At the LAK on r²SCAN geometries level, an O atom (bonded to 1 Ga and 2 Zn; 2.66 Å from the defect) at an O vacancy with one H 3.5 Å away (charge -1; as H on metal; the missing O was bonded to 2 Ga and 1 Zn; the metals nearest to the vacant site are Ga at 1.3 Å, Ga at 1.8 Å, Zn at 2.1 Å, Ga at 3.2 Å and Ga at 3.5 Å) in Ga-Zn-O in the amorphous phase (Ga:Zn at. ratio 2:1) (remark: such values missed their lab check; a learned potential made the glass; metals trap two of the electrons) shows a quadrupole coupling C_Q of ¹⁷O of -5.24 MHz.

According to LAK on r²SCAN geometries, an O atom (bonded to 3 In and 1 Ga; to 2 In and 1 Ga without the defect; 3.52 Å from the defect) at an O vacancy (charge +2; the missing O was bonded to 1 In and 2 Ga; nearest metals Ga at 2.0 Å, In at 2.0 Å, Ga at 3.0 Å, Ga at 3.1 Å and Ga at 3.5 Å) in amorphous mixed oxide of indium, gallium and zinc in the atomic proportions 2:3:1 (remark: such values missed their lab check; a learned potential made the glass) has a quadrupole coupling C_Q of ¹⁷O of 2.92 MHz.

According to G0W0@ωB97X-D3(BJ)//ωB97X-D3(BJ), gaseous RuMe(CO) (name: carbonyl(methyl)ruthenium) (remark: not checked against measurements) has a binding energy of occupied level 13 (counted from the highest, with levels of like energy grouped) of 21.5 eV and a binding energy of occupied level 14 (counted from the highest, with levels of like energy grouped) of 33.4 eV.

At the CCSD(T)//ωB97X-D3(BJ) level, the gas-phase dissociative electron attachment e⁻ + MoCl3(OEt) → MoCl2(OEt) + Cl⁻ (remark: not checked against measurements) shows a thermochemical threshold energy at 0 K of -0.18 eV.

According to HISS, a V_N–O complex near the interface of SiO2 with Si3N4 (at a depth of 0.7 Å in amorphous Si3N4 from interface 1) (remark: one site in one model; the defect moves or rebonds away from this site; not checked against measurements) has a passivation reaction energy (negative if exothermic) exchanging atoms with O2 molecules (Fermi level at mid-gap of amorphous Si3N4) of -5.46 eV and a passivation reaction energy (negative if exothermic) from H2O, releasing H2 (Fermi level at mid-gap of amorphous Si3N4) of -2.70 eV.

According to ωB97M-V//r²SCAN+rVV10, the reaction PH3(g) + CH3* → PH2* + CH4(g) (exchange with a surface group; the molecule's H atom bonds to the surface group's C atom, and the rest of the molecule stays on the surface) at a surface Ga atom on otherwise clean GaAs(111)A-2×2 (H on an adjacent As, 1.66 nm² surface cell) (remark: not checked against measurements) has an adsorption energy before reaction (negative if bound) of -0.60 eV, a reaction energy (from the separated reactants to the separated products) of -0.71 eV, a reaction energy (from the separated reactants to the adsorbed products, before desorption) of -0.91 eV and a desorption energy of the gaseous product of 0.20 eV.

At the rev-vdW-DF2 on r²SCAN+rVV10 geometries level, the reaction Si-O + H2 → Si-H + H-O of one molecule with one Si-O bond in a-Si4O5N2 (single typical site: bond length 1.62 Å, Si under attack with 3 O and 1 N neighbors, departing O with 2 Si neighbors and a bond angle of 124°) (remark: barely checked against measurements; a learned potential made the glass; probably about 0.2 eV too low, to judge by coupled cluster on molecules; the attacked bond doesn't fully break) shows a transition-state energy (relative to the free gas and the empty glass) of 2.46 eV and an activation barrier (from the molecule's lowest state beside the bond) of 2.51 eV.

According to PBEsol (partly with r²SCAN force constants) + T-matrix, P on N's site in wurtzite AlN [P63mc] (neutral) (remark: not checked against measurements) has a lowest resonant phonon-scattering frequency (sharp or broad, from the scattering phase shifts) of 5.0 THz.